Computed values

| Crystal | Symmetry | System | Method | Remark | Result | experiment |
|---|---|---|---|---|---|---|
| hexagonal ReTiS4 | P-6m2, no. 187 | - | PBE+D3(BJ) | - | magnetic moment 0.10 μB/atom | - |
| orthorhombic VTaO5 | Cmmm, no. 65 | - | DFT-r2SCAN | - | lattice constant a 7.278 Å; lattice constant b 9.161 Å; lattice constant c 7.177 Å; density 4.329 g/cm³; mean distance to the nearest neighbour 1.827 Å | - |
| TaW | Cmmm | -1.5% uniaxial strain along [100] | EAM (force field) | - | energy relative to the unstrained cell 2.746 meV/atom; uniaxial stress, positive in tension -3.494 GPa | - |
| rhombohedral Al2GaY2N5 | R3m, no. 160 | - | PET-OMAD-S (machine-learned potential) | - | volume 13.5 Å³/atom | - |
| Cu2TiWO6 | R-3 | - | DFT-PBEsol | - | formation energy -1.82 eV/atom | - |
| ScTaCO | P-6m2 | - | DFT-PBE | doubtful: it includes the strain energy of another functional's geometry | formation energy -1.54 eV/atom | - |
| orthorhombic Sn3Au12Sb | Pmm2, no. 25 | - | DFT-PBEsol | doubtful | lattice constant c 10.08 Å | - |
| Na4RuIrO6 | C2 | +1% uniaxial strain along [100] | DFT-PBEsol | - | volume 11.2 Å³/atom | - |
| rhombohedral ordered Sn0.25Si0.75 | R3m, no. 160 | +3% strain applied along the [0001] axis | RPBE | without LO-TO splitting | highest zone-center phonon 434 cm-1 | - |
| Ge9Si7 | Pm | +2.4% biaxial strain in the (100) plane | DFT-PBEsol | - | mean in-plane stress, positive in tension 3.895 GPa | - |
| alpha-potassium bifluoride | - | +1.5% strain applied along the [110] axis | MACE-MPA-0+D3(BJ) (machine-learned potential) | - | energy relative to the unstrained cell 0.600 meV/atom; uniaxial stress, positive in tension 0.926 GPa | - |
| SnGe2C2 | R3m | - | rSCAN | - | density of states within about 0.2 eV of the Fermi level 0.275 states/eV per atom | - |
| tetragonal BiAgO2 | P4mm, no. 99 | - | DFT-r2SCAN | - | electron effective mass 0.46 m_e | - |
| hexagonal Zn5Ce | P6/mmm, no. 191 | - | RPBE+D3 | doubtful | density of states within about 0.2 eV of the Fermi level 1.135 states/eV per atom; spin polarisation near the Fermi level 59.45 % | - |
| tetragonal Ru5Nb4Ti | P4/mmm, no. 123 | - | PET-OMat-S (machine-learned potential) | - | bulk modulus 222 GPa | - |
| TiSiO4 | C2/m | - | DFT-r2SCAN | - | hole mass (harmonic mean over directions) 1.927 m_e | - |
| GeSb2Te4 | - | sheet, +2% biaxial strain in its plane | DFT-r2SCAN | doubtful | ionization potential 4.82 eV | - |
| tetragonal MoLaCsO5 | P4/nmm, no. 129 | - | HSE06@PBE | - | theoretical band gap 4.92 eV | - |
| orthorhombic Mo2WSi6 | C222, no. 21 | -4.5% strain along the [010] axis, no transverse cell relaxation | PET-OMAD-S (machine-learned potential) | without LO-TO splitting | highest zone-center phonon 452 cm-1 | - |
| cubic MoCl6 | Im-3m, no. 229 | - | rSCAN | doubtful: it includes the strain energy of another functional's geometry | formation energy -0.90 eV/atom | - |
| trigonal WC2SiO8 | P3, no. 143 | - | DFT-PBEsol | - | density of states within about 0.4 eV of the Fermi level 0.338 states/eV per atom | - |
| tetragonal ordered Mg0.2Hg0.8S | I-4, no. 82 | +1.5% strain applied along the [110] axis | DFT-PBEsol | - | theoretical band gap 0.16 eV | - |
| zinc selenide (ZnSe) | - | -1% isotropic strain within the (111) plane | PBE0 | - | theoretical band gap 2.69 eV | unstrained ZnSe (zincblende, F-43m): band gap 2.7 eV (298 K) |
| tetragonal Ba2O3 | I4_1md, no. 109 | - | MACE-MPA-0 (machine-learned potential) | - | formation energy -2.19 eV/atom | - |
| cubic ordered Zr0.25Ti0.75N | Pm-3m, no. 221 | - | DFT-PBEsol | - | volume 10.1 Å³/atom | - |
| trigonal AlIn2Sb3 | P-3m1, no. 164 | - | SCAN | doubtful: it includes the strain energy of another functional's geometry | formation energy -0.01 eV/atom | - |
| SrGaGeH | P3m1 | - | DFT-PBE | - | elastic constant C33 60.55 GPa; elastic constant C44 33.23 GPa; Poisson's ratio (Hill average) 0.183; longitudinal speed of sound in a polycrystal 4.400 km/s; transverse speed of sound in a polycrystal 2.740 km/s; elastic Debye temperature 330.9 K | - |
| hexagonal MnTa4S8 | P6_3/mmc, no. 194 | -1.2% isotropic strain within the (0001) plane | CHGNet 0.3.0 (machine-learned potential) | - | energy relative to the unstrained cell 2.560 meV/atom; mean in-plane stress, positive in tension -1.818 GPa | - |
| monoclinic NiCo2RuSi8 | C2/m, no. 12 | P = 3 GPa | DFT-PBE | - | theoretical band gap 0.00 eV | - |
| orthorhombic TiOHCl | Pmm2, no. 25 | -0.8% isotropic strain within the (001) plane | MACE-MPA-0 (machine-learned potential) | - | energy relative to the unstrained cell 0.640 meV/atom; mean in-plane stress, positive in tension -1.028 GPa | - |
| PbGeO2 | Cm | at 1 GPa | rev-vdW-DF2 | - | electron effective mass 0.46 m_e | - |
| orthorhombic nickel germanide | Pnma, no. 62 | -2.25% strain applied along the [100] axis | DFT-PBE | - | longest distance from Ge to its first shell of neighbours 2.523 Å; mean transverse strain 0.886 % | - |